Relaxed structures from a DFT study of La on Hf's site in HfO2 (Pca21)

They can include metastable forms and reference structures, such as a clean host or a free molecule. Learned potentials proposed many of the starting structures, and made any amorphous part.

A periodic cell (Hf47LaO96, charge -1), relaxed in HSE06:
144
Lattice="-5.2461 -10.0602 5.0588 -5.2461 5.0301 -10.1176 5.2461 -5.0301 -10.1176" pbc="T T T"
Hf -0.169 -1.204 -17.666
O -1.392 -4.83 -16.446
O -1.402 0.202 -16.393
O -0.708 -2.17 -15.861
Hf -2.428 -6.184 -15.176
Hf 0.178 -3.867 -15.177
Hf -2.455 -1.169 -15.155
O -3.855 -5.231 -13.917
O -1.216 -4.822 -13.903
O -3.84 -0.185 -13.905
O -1.221 0.198 -13.888
O -1.907 -7.205 -13.371
O -4.548 -2.871 -13.353
O 0.687 -2.866 -13.365
O -1.932 -2.159 -13.341
O -4.477 -7.859 -13.067
Hf 2.428 -3.861 -12.653
Hf -2.778 -8.894 -12.593
Hf -5.436 -6.178 -12.607
Hf -0.181 -6.206 -12.644
Hf -2.802 -3.862 -12.644
Hf -0.174 -1.169 -12.643
Hf -2.793 1.18 -12.622
O -1.388 -9.883 -11.376
O -4.03 -5.219 -11.368
O 1.163 -5.21 -11.376
O 3.708 -4.978 -11.448
O -1.425 -4.842 -11.381
O -4.029 -0.201 -11.38
O -1.402 0.19 -11.373
O -4.033 -10.262 -11.335
O -5.956 -7.17 -10.79
O -0.706 -7.199 -10.832
O -3.324 -2.867 -10.825
O 1.931 -2.861 -10.835
O -5.944 -2.174 -10.849
O -0.699 -2.162 -10.83
O -3.305 2.126 -10.782
O -3.271 -7.942 -10.696
Hf -2.468 -11.234 -10.113
Hf -5.082 -8.878 -10.106
Hf 0.171 -8.893 -10.132
Hf -2.452 -6.198 -10.097
Hf 2.757 -6.247 -10.088
Hf -5.075 -3.851 -10.104
Hf 0.166 -3.853 -10.114
Hf -2.449 -1.174 -10.114
Hf -5.073 1.167 -10.102
O -1.243 -9.844 -8.875
O 1.361 -5.234 -8.85
O -6.464 -4.842 -8.852
O -1.224 -4.829 -8.851
O -6.456 0.164 -8.857
O -1.216 0.185 -8.854
O -3.858 -10.258 -8.832
O -3.845 -5.219 -8.848
O -3.834 -0.207 -8.849
O 3.897 -4.977 -8.737
O -1.934 -12.232 -8.336
O -4.575 -7.888 -8.275
O 0.694 -7.892 -8.314
O 3.339 -7.282 -8.305
O -7.185 -7.183 -8.279
O -1.925 -7.159 -8.262
O -4.532 -2.866 -8.302
O 0.723 -2.856 -8.304
O -7.133 -2.183 -8.338
O -1.91 -2.169 -8.303
O -4.55 2.136 -8.276
Hf -0.189 -11.188 -7.635
Hf -2.817 -8.856 -7.603
Hf 2.442 -8.909 -7.581
Hf -5.422 -6.188 -7.573
Hf -0.169 -6.198 -7.578
Hf -8.031 -3.86 -7.591
Hf -2.787 -3.858 -7.583
Hf 2.449 -3.876 -7.584
Hf -5.404 -1.177 -7.585
Hf -0.164 -1.169 -7.587
Hf -2.788 1.168 -7.589
O -9.164 -5.333 -6.387
O -4.035 -10.235 -6.318
O 1.207 -10.223 -6.34
O -1.422 -9.719 -6.343
O -4.014 -5.216 -6.325
O 1.227 -5.213 -6.319
O -6.612 -4.806 -6.317
O -1.393 -4.822 -6.324
O -4.012 -0.193 -6.324
O -1.399 0.191 -6.326
O -0.789 -11.99 -5.895
O -8.445 -2.78 -5.871
O -3.343 -7.873 -5.766
O 1.918 -7.885 -5.769
O -5.956 -7.185 -5.77
O -3.308 -2.868 -5.774
O 1.924 -2.853 -5.775
O -0.69 -2.161 -5.777
O -3.331 2.163 -5.776
O -0.679 -7.152 -5.738
O -5.885 -2.124 -5.75
Hf -2.471 -11.17 -5.09
Hf -5.086 -8.869 -5.051
Hf 0.158 -8.883 -5.066
Hf -7.706 -6.187 -5.053
Hf -2.445 -6.197 -5.061
Hf 0.175 -3.85 -5.051
Hf -5.071 -3.849 -5.054
Hf -2.441 -1.176 -5.057
La 0.071 -13.834 -5.022
O -3.852 -10.24 -3.783
O -1.245 -9.857 -3.797
O -3.833 -5.217 -3.802
O -6.448 -4.845 -3.793
O -1.211 -4.841 -3.797
O -3.844 -0.2 -3.795
O -1.219 0.191 -3.801
O -9.03 -5.288 -3.691
O -1.851 -12.292 -3.332
O -1.906 -2.196 -3.275
O -4.539 -7.889 -3.244
O -7.143 -7.222 -3.237
O -1.926 -7.186 -3.238
O -4.536 -2.865 -3.232
O 0.706 -2.868 -3.235
Hf -2.801 -8.876 -2.524
Hf -5.419 -6.206 -2.529
Hf -0.168 -6.203 -2.533
Hf -2.789 -3.868 -2.539
Hf -0.174 -1.18 -2.516
O -4.03 -10.244 -1.271
O -1.418 -9.864 -1.257
O -4.023 -5.23 -1.277
O -1.401 -4.842 -1.269
O -3.329 -7.892 -0.712
O -5.951 -7.192 -0.71
O -3.334 -2.883 -0.731
O -0.693 -2.179 -0.697
Hf -2.466 -11.228 0.021
Hf -5.082 -8.884 0.007
Hf -2.438 -6.207 -0.003
O -3.858 -10.233 1.239
O -3.836 -5.212 1.239
O -4.553 -7.883 1.828

A periodic cell (Hf47LaO96, net moment 1 μB), relaxed in HSE06:
144
Lattice="-5.2461 -10.0602 5.0588 -5.2461 5.0301 -10.1176 5.2461 -5.0301 -10.1176" pbc="T T T"
Hf -0.171 -1.176 -17.694
O -1.393 -4.835 -16.455
O -1.523 0.078 -16.514
O -0.695 -2.169 -15.878
Hf -2.423 -6.203 -15.195
Hf 0.174 -3.855 -15.166
Hf -2.484 -1.205 -15.16
O -3.836 -5.217 -13.957
O -1.215 -4.857 -13.922
O -3.889 -0.206 -13.913
O -1.344 0.076 -13.816
O -1.893 -7.207 -13.402
O -4.546 -2.869 -13.386
O -1.91 -2.23 -13.366
O -4.563 -7.899 -13.329
O 0.698 -2.883 -13.34
Hf -5.372 -6.144 -12.786
Hf 2.453 -3.859 -12.65
Hf -2.776 -8.893 -12.65
Hf -0.159 -6.206 -12.65
Hf -2.793 -3.868 -12.646
Hf -0.174 -1.193 -12.62
Hf -2.808 1.139 -12.642
O -3.931 -10.339 -11.441
O -1.369 -9.838 -11.376
O -4.027 -5.179 -11.429
O 1.233 -5.221 -11.39
O -1.385 -4.824 -11.393
O 3.845 -4.839 -11.385
O -4.028 -0.195 -11.38
O -1.403 0.202 -11.344
O -3.22 -7.798 -10.933
O -5.993 -6.745 -10.881
O -0.645 -7.158 -10.816
O -3.324 -2.857 -10.824
O 1.924 -2.869 -10.825
O -5.953 -2.197 -10.835
O -0.705 -2.165 -10.81
O -3.328 2.172 -10.843
Hf -2.47 -11.208 -10.112
Hf 0.174 -8.882 -10.114
La -5.187 -8.763 -10.093
Hf -2.418 -6.179 -10.124
Hf 2.797 -6.213 -10.12
Hf -5.059 -3.869 -10.097
Hf 0.176 -3.863 -10.126
Hf -2.451 -1.171 -10.098
Hf -5.072 1.176 -10.11
O -1.212 -9.869 -8.852
O -3.851 -5.23 -8.862
O 1.396 -5.235 -8.865
O 4.022 -4.841 -8.868
O -6.456 0.181 -8.866
O -3.814 -10.279 -8.78
O -6.514 -4.816 -8.832
O -1.215 -4.816 -8.848
O -3.839 -0.186 -8.85
O -1.219 0.199 -8.834
O -7.104 -7.268 -8.384
O -1.909 -12.239 -8.292
O 0.708 -7.896 -8.296
O -1.908 -7.199 -8.318
O 3.341 -7.223 -8.337
O -4.543 -2.869 -8.3
O 0.697 -2.861 -8.307
O -1.93 -2.158 -8.283
O -7.172 -2.147 -8.292
O -4.538 2.165 -8.301
O -4.486 -7.844 -8.028
Hf -0.177 -11.226 -7.587
Hf 2.458 -8.896 -7.606
Hf -0.18 -6.204 -7.595
Hf -2.794 -3.86 -7.581
Hf 2.429 -3.868 -7.621
Hf -8.046 -3.827 -7.564
Hf -5.407 -1.166 -7.592
Hf -0.181 -1.171 -7.585
Hf -2.794 1.179 -7.566
Hf -2.784 -8.883 -7.541
Hf -5.442 -6.166 -7.539
O -4.031 -10.263 -6.287
O 1.226 -10.253 -6.345
O -1.394 -9.878 -6.315
O -9.281 -5.218 -6.324
O -4.031 -5.215 -6.312
O 1.171 -5.204 -6.329
O -6.669 -4.833 -6.302
O -1.423 -4.841 -6.323
O -4.028 -0.196 -6.323
O -1.407 0.19 -6.314
O 1.914 -7.904 -5.798
O -0.709 -7.191 -5.782
O -8.579 -2.858 -5.759
O -3.323 -2.866 -5.768
O 1.98 -2.877 -5.773
O -5.942 -2.174 -5.795
O -0.687 -2.166 -5.771
O -0.697 -12.211 -5.75
O -5.958 -7.172 -5.731
O -3.308 2.138 -5.733
O -3.28 -7.937 -5.65
Hf 0.159 -13.926 -5.059
Hf -2.467 -11.236 -5.053
Hf -5.085 -8.883 -5.059
Hf 0.173 -8.874 -5.094
Hf 0.161 -3.867 -5.059
Hf -2.452 -1.175 -5.055
Hf -7.717 -6.203 -5.036
Hf -2.457 -6.199 -5.044
Hf -5.075 -3.85 -5.042
O -3.855 -10.259 -3.771
O -1.237 -9.829 -3.808
O -9.103 -5.2 -3.818
O -3.847 -5.225 -3.789
O -6.465 -4.841 -3.789
O -1.222 -4.836 -3.794
O -3.839 -0.204 -3.795
O -1.226 0.187 -3.792
O -1.905 -12.225 -3.25
O 0.74 -2.833 -3.277
O -4.562 -7.9 -3.211
O -7.178 -7.186 -3.223
O -1.931 -7.177 -3.215
O -4.532 -2.87 -3.242
O -1.912 -2.176 -3.246
Hf -2.843 -8.858 -2.549
Hf -5.426 -6.186 -2.518
Hf -0.174 -6.217 -2.525
Hf -2.788 -3.866 -2.522
Hf -0.183 -1.173 -2.519
O -4.014 -5.231 -1.265
O -1.394 -4.851 -1.265
O -4.051 -10.242 -1.244
O -1.406 -9.864 -1.236
O -3.321 -7.914 -0.708
O -5.954 -7.179 -0.71
O -3.31 -2.877 -0.718
O -0.7 -2.174 -0.728
Hf -5.109 -8.858 0.014
Hf -2.45 -6.206 0
Hf -2.588 -11.197 0.064
O -3.836 -5.218 1.25
O -3.882 -10.22 1.304
O -4.542 -7.876 1.814

A periodic cell (Hf47LaO96, charge +1, net moment 2 μB), relaxed in HSE06:
144
Lattice="-5.2461 -10.0602 5.0588 -5.2461 5.0301 -10.1176 5.2461 -5.0301 -10.1176" pbc="T T T"
Hf -0.166 -1.172 -17.697
O -1.394 -4.822 -16.457
O -1.508 0.094 -16.514
O -0.69 -2.152 -15.882
Hf -2.434 -6.197 -15.206
Hf 0.175 -3.838 -15.181
Hf -2.481 -1.189 -15.167
O -3.841 -5.219 -13.945
O -1.225 -4.839 -13.935
O -3.887 -0.205 -13.914
O -1.324 0.097 -13.841
O -1.886 -7.206 -13.421
O -4.549 -2.872 -13.372
O -1.916 -2.215 -13.366
O -4.544 -7.914 -13.256
O 0.694 -2.882 -13.344
Hf -5.38 -6.143 -12.78
Hf -2.73 -8.923 -12.694
Hf -0.165 -6.172 -12.717
Hf -2.799 -3.854 -12.645
Hf 2.447 -3.86 -12.649
Hf -0.174 -1.185 -12.628
Hf -2.809 1.141 -12.647
O -3.902 -10.318 -11.449
O -1.339 -9.861 -11.385
O 1.193 -5.253 -11.382
O -4.014 -5.202 -11.4
O -1.377 -4.834 -11.396
O 3.827 -4.84 -11.379
O -4.031 -0.2 -11.382
O -1.406 0.202 -11.356
O -2.992 -7.81 -10.895
O -5.97 -6.756 -10.862
O -3.341 2.171 -10.852
O -0.764 -7.237 -10.835
O -3.319 -2.872 -10.814
O 1.926 -2.878 -10.828
O -5.95 -2.189 -10.835
O -0.707 -2.161 -10.817
Hf -2.462 -11.218 -10.111
Hf 0.201 -8.985 -10.091
La -5.145 -8.774 -10.109
Hf 2.787 -6.214 -10.113
Hf -2.449 -6.057 -10.063
Hf -5.072 -3.853 -10.086
Hf 0.184 -3.844 -10.126
Hf -2.455 -1.167 -10.104
Hf -5.078 1.171 -10.113
O 1.393 -5.23 -8.861
O 4.022 -4.845 -8.867
O -3.843 -0.182 -8.854
O -6.465 0.184 -8.867
O -3.805 -10.273 -8.787
O -1.213 -9.882 -8.839
O -3.864 -5.196 -8.832
O -6.516 -4.812 -8.828
O -1.212 -4.805 -8.849
O -1.223 0.199 -8.842
O -7.112 -7.259 -8.371
O -1.913 -12.248 -8.284
O 0.7 -7.896 -8.316
O -1.911 -7.166 -8.293
O 3.338 -7.219 -8.333
O -4.548 -2.854 -8.295
O 0.701 -2.854 -8.31
O -1.93 -2.151 -8.282
O -7.175 -2.148 -8.285
O -4.539 2.17 -8.306
O -4.474 -7.825 -8.065
Hf -0.183 -11.243 -7.563
Hf 2.456 -8.887 -7.6
Hf -0.176 -6.208 -7.579
Hf 2.43 -3.864 -7.616
Hf -8.053 -3.829 -7.56
Hf -5.412 -1.155 -7.591
Hf -0.179 -1.165 -7.586
Hf -2.794 1.177 -7.575
Hf -2.778 -8.867 -7.538
Hf -5.452 -6.167 -7.532
Hf -2.8 -3.826 -7.548
O -4.031 -10.26 -6.294
O 1.224 -10.249 -6.34
O -1.397 -9.877 -6.309
O -9.299 -5.216 -6.32
O -4.04 -5.207 -6.301
O 1.178 -5.199 -6.324
O -6.681 -4.835 -6.297
O -1.422 -4.836 -6.321
O -4.025 -0.189 -6.325
O -1.403 0.196 -6.317
O 1.911 -7.895 -5.799
O -0.707 -7.188 -5.771
O -3.331 -2.856 -5.758
O 1.979 -2.872 -5.771
O -5.947 -2.163 -5.794
O -0.696 -2.165 -5.776
O -0.695 -12.211 -5.731
O -3.288 -7.931 -5.66
O -5.961 -7.179 -5.737
O -8.587 -2.86 -5.744
O -3.308 2.145 -5.739
Hf -2.471 -11.232 -5.05
Hf -5.085 -8.89 -5.062
Hf 0.17 -8.872 -5.085
Hf 0.159 -3.861 -5.057
Hf -2.447 -1.165 -5.058
Hf 0.155 -13.931 -5.047
Hf -7.723 -6.218 -5.047
Hf -2.462 -6.195 -5.044
Hf -5.084 -3.843 -5.043
O -3.855 -10.261 -3.775
O -1.244 -9.827 -3.807
O -9.098 -5.204 -3.825
O -3.852 -5.219 -3.783
O -6.464 -4.848 -3.793
O -1.228 -4.83 -3.795
O -3.854 -0.203 -3.8
O -1.234 0.186 -3.791
O 0.73 -2.834 -3.275
O -1.895 -12.226 -3.248
O -4.557 -7.912 -3.214
O -7.173 -7.188 -3.228
O -1.935 -7.176 -3.214
O -4.545 -2.863 -3.243
O -1.925 -2.173 -3.247
Hf -2.838 -8.863 -2.547
Hf -5.418 -6.206 -2.525
Hf -0.178 -6.206 -2.533
Hf -2.797 -3.861 -2.525
Hf -0.193 -1.177 -2.516
O -3.994 -5.263 -1.261
O -1.401 -4.843 -1.265
O -4.046 -10.247 -1.245
O -1.39 -9.877 -1.238
O -3.311 -7.93 -0.699
O -5.944 -7.184 -0.704
O -3.391 -2.859 -0.722
O -0.732 -2.186 -0.731
Hf -5.103 -8.867 0.016
Hf -2.438 -6.221 0
Hf -2.583 -11.199 0.068
O -3.885 -10.225 1.306
O -3.839 -5.231 1.256
O -4.547 -7.882 1.823

A periodic cell (Hf47LaO96, charge +1, net moment 2 μB), relaxed in HSE06:
144
Lattice="-5.2461 -10.0602 5.0588 -5.2461 5.0301 -10.1176 5.2461 -5.0301 -10.1176" pbc="T T T"
Hf -0.168 -1.185 -17.701
O -1.409 -4.819 -16.457
O -1.521 0.066 -16.51
O -0.683 -2.163 -15.879
Hf -2.443 -6.2 -15.196
Hf 0.177 -3.85 -15.18
Hf -2.474 -1.204 -15.154
O -3.835 -5.212 -13.929
O -1.217 -4.848 -13.934
O -3.864 -0.194 -13.915
O -1.305 0.079 -13.82
O -1.871 -7.217 -13.427
O -4.547 -2.854 -13.374
O -1.906 -2.233 -13.374
O -4.527 -7.907 -13.292
O 0.699 -2.9 -13.343
Hf -2.734 -8.93 -12.713
Hf -5.425 -6.158 -12.697
Hf -0.166 -6.173 -12.706
Hf -2.808 -3.855 -12.655
Hf 2.457 -3.866 -12.646
Hf -0.175 -1.218 -12.616
Hf -2.78 1.155 -12.649
O -3.888 -10.342 -11.462
O -1.34 -9.86 -11.383
O 1.191 -5.255 -11.371
O -4.023 -5.199 -11.385
O -1.387 -4.825 -11.401
O 3.834 -4.844 -11.382
O -4.013 -0.181 -11.389
O -1.395 0.197 -11.347
O -2.991 -7.802 -10.933
O -5.977 -6.949 -10.929
O -3.325 2.178 -10.852
O -0.8 -7.227 -10.808
O -3.325 -2.86 -10.833
O 1.916 -2.883 -10.83
O -0.708 -2.174 -10.812
O -5.924 -2.101 -10.806
Hf -2.45 -11.24 -10.118
Hf 0.191 -8.971 -10.1
La -5.136 -8.815 -10.123
Hf 2.795 -6.209 -10.113
Hf -2.491 -6.033 -10.109
Hf 0.185 -3.855 -10.113
Hf -5.097 -3.812 -10.124
Hf -2.455 -1.162 -10.106
Hf -5.074 1.176 -10.119
O -1.216 -4.862 -8.851
O -6.496 -4.8 -8.852
O 4.032 -4.847 -8.861
O -3.84 -0.179 -8.857
O -6.47 0.204 -8.864
O -3.794 -10.311 -8.755
O -1.212 -9.892 -8.827
O -3.866 -5.15 -8.842
O 1.404 -5.227 -8.844
O -1.223 0.192 -8.835
O -6.995 -7.283 -8.393
O -1.906 -12.253 -8.28
O 0.625 -7.88 -8.309
O -2.047 -7.222 -8.304
O 3.319 -7.22 -8.328
O 0.694 -2.867 -8.307
O -4.554 -2.838 -8.291
O -1.919 -2.162 -8.295
O -7.181 -2.143 -8.295
O -4.538 2.165 -8.303
O -4.242 -7.682 -8.144
Hf -0.165 -11.27 -7.562
Hf 2.444 -8.887 -7.594
Hf 2.439 -3.86 -7.593
Hf -8.058 -3.834 -7.584
Hf -0.165 -1.164 -7.587
Hf -5.421 -1.148 -7.596
Hf -2.789 1.174 -7.578
Hf -2.747 -9.008 -7.499
Hf -0.156 -6.168 -7.539
Hf -5.452 -6.092 -7.545
Hf -2.805 -3.811 -7.549
O -4.034 -10.261 -6.289
O 1.221 -10.251 -6.332
O -1.374 -9.914 -6.289
O -9.281 -5.213 -6.332
O -4.035 -5.198 -6.296
O 1.167 -5.198 -6.315
O -6.664 -4.826 -6.318
O -1.427 -4.842 -6.326
O -4.023 -0.191 -6.328
O -1.389 0.196 -6.322
O 1.901 -7.889 -5.803
O -5.942 -7.191 -5.795
O -0.718 -7.207 -5.789
O -8.582 -2.858 -5.766
O 1.956 -2.859 -5.772
O -3.325 -2.849 -5.754
O -5.944 -2.154 -5.793
O -0.699 -2.161 -5.779
O -0.7 -12.237 -5.748
O -3.281 -7.952 -5.657
O -3.302 2.132 -5.737
Hf 0.173 -8.886 -5.062
Hf -7.704 -6.22 -5.056
Hf -2.437 -1.156 -5.056
Hf 0.168 -13.931 -5.043
Hf -2.464 -11.258 -5.027
Hf -5.081 -8.881 -5.035
Hf -2.462 -6.206 -5.04
Hf -5.074 -3.824 -5.034
Hf 0.174 -3.83 -5.041
O -3.854 -10.265 -3.778
O -1.241 -9.846 -3.811
O -9.089 -5.219 -3.837
O -3.841 -5.209 -3.782
O -6.454 -4.854 -3.803
O -1.218 -4.822 -3.8
O -3.845 -0.211 -3.793
O -1.216 0.188 -3.796
O -1.914 -12.235 -3.261
O 0.753 -2.839 -3.252
O -1.906 -2.17 -3.25
O -4.563 -7.897 -3.223
O -7.164 -7.195 -3.248
O -1.92 -7.16 -3.214
O -4.54 -2.857 -3.234
Hf -2.802 -8.86 -2.545
Hf -5.406 -6.206 -2.519
Hf -0.168 -6.179 -2.532
Hf -2.788 -3.851 -2.527
Hf -0.166 -1.167 -2.526
O -4.015 -10.246 -1.265
O -1.403 -9.725 -1.283
O -3.994 -5.243 -1.263
O -1.396 -4.809 -1.271
O -3.332 -7.883 -0.706
O -5.949 -7.192 -0.707
O -3.395 -2.85 -0.712
O -0.717 -2.172 -0.723
Hf -2.45 -11.171 -0.035
Hf -5.071 -8.884 -0.001
Hf -2.438 -6.2 -0.005
O -3.836 -10.25 1.273
O -3.848 -5.214 1.26
O -4.543 -7.899 1.813

A periodic cell (Hf47LaO96, charge +2, net moment 3 μB), relaxed in HSE06:
144
Lattice="-5.2461 -10.0602 5.0588 -5.2461 5.0301 -10.1176 5.2461 -5.0301 -10.1176" pbc="T T T"
Hf -0.165 -1.183 -17.7
O -1.403 -4.814 -16.464
O -1.505 0.093 -16.512
O -0.687 -2.155 -15.882
Hf -2.43 -6.198 -15.208
Hf 0.178 -3.843 -15.184
Hf -2.47 -1.193 -15.165
O -3.836 -5.218 -13.946
O -1.222 -4.84 -13.94
O -3.871 -0.197 -13.917
O -1.301 0.098 -13.837
O -1.878 -7.211 -13.426
O -4.544 -2.864 -13.383
O -1.912 -2.214 -13.375
O -4.542 -7.921 -13.264
O 0.699 -2.89 -13.347
Hf -5.37 -6.149 -12.783
Hf -2.727 -8.928 -12.703
Hf -0.164 -6.169 -12.717
Hf -2.8 -3.847 -12.658
Hf 2.45 -3.865 -12.646
Hf -0.182 -1.21 -12.626
Hf -2.791 1.139 -12.645
O -3.903 -10.32 -11.45
O -1.341 -9.862 -11.379
O 1.189 -5.258 -11.377
O -4.016 -5.19 -11.409
O -1.382 -4.826 -11.406
O 3.831 -4.846 -11.38
O -4.022 -0.196 -11.389
O -1.398 0.195 -11.354
O -3.01 -7.796 -10.93
O -5.958 -6.755 -10.869
O -3.333 2.173 -10.859
O -0.795 -7.23 -10.81
O -3.323 -2.866 -10.826
O 1.922 -2.888 -10.821
O -5.953 -2.176 -10.841
O -0.708 -2.173 -10.819
Hf -2.459 -11.232 -10.115
Hf 0.193 -8.985 -10.095
La -5.142 -8.78 -10.132
Hf 2.788 -6.218 -10.114
Hf -2.489 -6.033 -10.119
Hf 0.18 -3.855 -10.118
Hf -5.072 -3.826 -10.09
Hf -2.453 -1.167 -10.105
Hf -5.075 1.169 -10.117
O 1.397 -5.234 -8.853
O -1.216 -4.861 -8.853
O 4.025 -4.852 -8.865
O -3.841 -0.183 -8.857
O -6.47 0.192 -8.871
O -3.823 -10.273 -8.782
O -1.221 -9.89 -8.823
O -3.863 -5.157 -8.842
O -6.519 -4.796 -8.825
O -1.222 0.19 -8.838
O -7.004 -7.293 -8.391
O -1.919 -12.243 -8.274
O 0.621 -7.883 -8.311
O -2.048 -7.222 -8.309
O 3.319 -7.219 -8.328
O 0.702 -2.865 -8.308
O -4.55 -2.841 -8.293
O -1.918 -2.165 -8.294
O -7.179 -2.139 -8.287
O -4.537 2.167 -8.309
O -4.254 -7.677 -8.149
Hf -0.17 -11.263 -7.555
Hf 2.445 -8.887 -7.598
Hf 2.438 -3.868 -7.617
Hf -8.058 -3.818 -7.562
Hf -0.173 -1.169 -7.585
Hf -5.416 -1.144 -7.593
Hf -2.791 1.171 -7.578
Hf -2.755 -9.001 -7.499
Hf -0.155 -6.167 -7.547
Hf -5.46 -6.089 -7.532
Hf -2.799 -3.815 -7.543
O -4.034 -10.268 -6.294
O 1.222 -10.245 -6.337
O -1.383 -9.912 -6.282
O -9.288 -5.219 -6.322
O -4.037 -5.199 -6.296
O 1.174 -5.197 -6.325
O -6.67 -4.828 -6.299
O -1.425 -4.844 -6.325
O -4.023 -0.188 -6.326
O -1.396 0.194 -6.318
O 1.9 -7.883 -5.808
O -5.947 -7.195 -5.79
O -0.724 -7.202 -5.796
O -3.326 -2.852 -5.755
O 1.991 -2.878 -5.77
O -5.943 -2.156 -5.794
O -0.692 -2.168 -5.778
O -0.693 -12.229 -5.726
O -3.291 -7.953 -5.662
O -8.587 -2.857 -5.75
O -3.305 2.143 -5.744
Hf 0.172 -8.87 -5.079
Hf -2.441 -1.161 -5.055
Hf 0.162 -13.945 -5.046
Hf -2.466 -11.264 -5.023
Hf -5.086 -8.889 -5.043
Hf -7.712 -6.225 -5.049
Hf -2.468 -6.21 -5.042
Hf -5.076 -3.827 -5.028
Hf 0.165 -3.848 -5.044
O -3.853 -10.268 -3.772
O -1.238 -9.833 -3.797
O -9.089 -5.215 -3.827
O -3.844 -5.218 -3.779
O -6.455 -4.856 -3.795
O -1.218 -4.832 -3.798
O -3.851 -0.208 -3.797
O -1.228 0.188 -3.79
O 0.772 -2.815 -3.284
O -1.909 -2.18 -3.25
O -1.89 -12.232 -3.241
O -4.551 -7.912 -3.214
O -7.158 -7.201 -3.246
O -1.927 -7.18 -3.221
O -4.541 -2.861 -3.231
Hf -2.83 -8.865 -2.547
Hf -5.411 -6.206 -2.521
Hf -0.174 -6.199 -2.535
Hf -2.79 -3.861 -2.521
Hf -0.186 -1.173 -2.514
O -3.992 -5.264 -1.259
O -1.397 -4.839 -1.268
O -4.034 -10.256 -1.245
O -1.387 -9.877 -1.227
O -3.308 -7.929 -0.703
O -5.946 -7.187 -0.702
O -3.399 -2.863 -0.711
O -0.729 -2.188 -0.73
Hf -5.095 -8.875 0.008
Hf -2.44 -6.213 -0.001
Hf -2.572 -11.205 0.064
O -3.87 -10.23 1.305
O -3.849 -5.219 1.258
O -4.547 -7.888 1.816
